crystal; symmetry; case; functional; work function φ [eV]
ZrVSi; P4/nmm; (001) surface, 14.5 Å film; DFT (PBEsol); 3.0